PBEsol run on ordered GaAs₀.₄Sb₀.₆ (R3m) finished: energy of formation = -0.17 eV/atom
PET-OMat-S (machine-learned potential) run on Sr₂Au₂PAs (P6̄m2) finished: energy of formation = -0.91 eV/atom
PET-OMAD-S (machine-learned potential) run on CaAgAs (P6₃mc) finished: energy of formation = -0.76 eV/atom
r2SCAN-L run on RbAu2PTe4 (I222) finished: energy of formation = -0.26 eV/atom
r2SCAN run on LaCuHfS₄ (Imma) finished: energy of formation = -1.64 eV/atom
MACE-MPA-0 (machine-learned potential) run on fluorite-type GeO₂ finished: energy of formation = -1.22 eV/atom; vs expt.: GeO2 (phase not stated): formation enthalpy = -580 kJ/mol (298 K)
r2SCAN run on VCo₂Zn (Fm3̄m) finished: energy of formation = -0.13 eV/atom
PET-MAD-S 1.6 (machine-learned potential) run on TiIrGe (F4̄3m) finished: energy of formation = -0.75 eV/atom